Simulation summary

CuIn4O7 in C2/m, #12 by LDA+U => density of states within about 0.4 eV of the Fermi level 0.081 states/eV per atom
U3O8 in P-31m by DFT (PBEsol) (remark: doubtful) => density of states within about 0.4 eV of the Fermi level 1.004 states/eV per atom, spin polarisation near the Fermi level 62.76 %
W2Re2Se5Te3 in P3m1 by DFT-LDA => density of states within about 0.4 eV of the Fermi level 0.484 states/eV per atom, largest spin moment on one atom 0.009 μB
ordered Sc3Bi2Se0.5S0.5 in C2, #5 by DFT (PBEsol) => density of states within about 0.4 eV of the Fermi level 0.471 states/eV per atom
ordered Sn0.375Si0.625C in P3m1, #156 by r2SCAN+rVV10 => density of states within about 0.4 eV of the Fermi level 0.171 states/eV per atom
Ga4HgInSe8 in P-42m, #111 by BEEF-vdW => density of states within about 0.4 eV of the Fermi level 0.301 states/eV per atom
ordered Ba0.25Sr0.5Ca0.25MgCoSn2 in I4/mmm, #139, using the BaSr2CaMg4Co4Ga8 cell parameters by HSE06 hybrid DFT => density of states within about 0.4 eV of the Fermi level 0.326 states/eV per atom
Ag2AlCu9Ni3 in Cm, #8 by HISS => density of states within about 0.4 eV of the Fermi level 0.220 states/eV per atom, spin polarisation near the Fermi level -4.54 %, largest spin moment on one atom 0.966 μB
B6Ta5 in Cmmm, #65 by r2SCAN meta-GGA => density of states within about 0.4 eV of the Fermi level 0.241 states/eV per atom
In2GaAs3 in C2/m, +1% biaxial strain in the (001) plane by r2SCAN meta-GGA => density of states within about 0.4 eV of the Fermi level 0.313 states/eV per atom, energy relative to the unstrained cell 1.932 meV/atom, mean in-plane stress, positive in tension 1.455 GPa
Co2Ga3 in P-4c2, #116 by DFT (PBEsol) => density of states within about 0.4 eV of the Fermi level 0.732 states/eV per atom
Sr3Ta2ZrO9 in P-3m1 by HSE06 hybrid DFT => density of states within about 0.4 eV of the Fermi level 0.185 states/eV per atom, shear modulus (Hill average) 82.83 GPa, Young's modulus (Hill average) 216.8 GPa, elastic constant C11 293.2 GPa, elastic constant C12 125.2 GPa, elastic constant C13 149.9 GPa
1T-vanadium ditelluride, ferromagnetic configuration by MS-PBEl => density of states within about 0.4 eV of the Fermi level 0.612 states/eV per atom, spin polarisation near the Fermi level 62.98 %, largest spin moment on one atom 1.512 μB
NbInF3 in Pm-3m by DFT-LDA (remark: doubtful: a missing or small moment may come from starting with too little spin, or none) => density of states within about 0.4 eV of the Fermi level 1.025 states/eV per atom
V6Cr5In in Immm by HSE06 hybrid DFT (remark: doubtful: the average over energy may be far from the value at the Fermi level itself, and can even change the other way) => density of states within about 0.4 eV of the Fermi level 0.606 states/eV per atom
S3SeSnV in P3m1, #156 by HSE06+D3(BJ) => density of states within about 0.4 eV of the Fermi level 0.196 states/eV per atom, spin polarisation near the Fermi level 29.18 %, largest spin moment on one atom 1.390 μB
C3NSi2Ti8 in Cm, #8, under +4.5% shear between [001] and [010] by HSEsol => density of states within about 0.4 eV of the Fermi level 0.313 states/eV per atom, energy relative to the unstrained cell 12.95 meV/atom, shear stress 7.606 GPa
IrAlO4 in I41md by vdW-DF-cx => density of states within about 0.4 eV of the Fermi level 0.323 states/eV per atom
Ba3Nb2O9Ti in P-3m1, #164, under an applied pressure of 20 GPa by rMS-RPBEl => density of states within about 0.4 eV of the Fermi level 0.206 states/eV per atom
Al6NbTi in Cmmm, #65 by r2SCAN meta-GGA => density of states within about 0.4 eV of the Fermi level 0.305 states/eV per atom
ordered Si1.5Ge0.5C in C222, #21, under an applied pressure of 6 GPa by AM05 => density of states within about 0.4 eV of the Fermi level 0.115 states/eV per atom
MnPtS2 in R-3m, #166, spin-unpolarized by DFT (PBEsol) => density of states within about 0.4 eV of the Fermi level 1.197 states/eV per atom, energy relative to the ferromagnetic start 358.4 meV per Mn atom
Au3C6N6NaPd in P312, #149 by TPSS (remark: doubtful: the average over energy may be far from the value at the Fermi level itself, and can even change the other way) => density of states within about 0.4 eV of the Fermi level 0.329 states/eV per atom
Fe3Ta2Zr in P4/mmm, #123, ferromagnetic configuration by SCAN => density of states within about 0.4 eV of the Fermi level 0.637 states/eV per atom, spin polarisation near the Fermi level 36.90 %, largest spin moment on one atom 1.453 μB
B5GaP6 in P3m1, #156, +3% equibiaxial strain in (10-10) by HSEsol => density of states within about 0.4 eV of the Fermi level 0.040 states/eV per atom
Co7Fe2Pt3 in Cm, #8 by DFT (PBEsol) => density of states within about 0.4 eV of the Fermi level 1.038 states/eV per atom, spin polarisation near the Fermi level -47.61 %, largest spin moment on one atom 2.739 μB
As4MoNb in P2/m, #10 by DFT (PBEsol) => density of states within about 0.4 eV of the Fermi level 0.360 states/eV per atom
S6W5 in P-31c, #163 by OFR2 => density of states within about 0.4 eV of the Fermi level 0.562 states/eV per atom
Al6AsN4P in P3m1, #156, using the Ga6N4PAs cell parameters by r2SCAN meta-GGA => density of states within about 0.4 eV of the Fermi level 0.059 states/eV per atom, shear modulus (Hill average) 68.98 GPa, Young's modulus (Hill average) 170.1 GPa, elastic constant C11 197.6 GPa, elastic constant C12 49.01 GPa, elastic constant C13 62.18 GPa
In2Al4N3As3 in Cm by DFT (PBEsol) => density of states within about 0.4 eV of the Fermi level 0.144 states/eV per atom
Ge6Ni6Ti in P6/mmm, #191 by HISS => density of states within about 0.4 eV of the Fermi level 0.312 states/eV per atom, spin polarisation near the Fermi level -12.45 %, largest spin moment on one atom 1.043 μB
Ag8In3Sb in R3m, #160 by DFT-LDA (remark: doubtful: the k-mesh, or the interpolation on it, may be too coarse) => density of states within about 0.4 eV of the Fermi level 0.290 states/eV per atom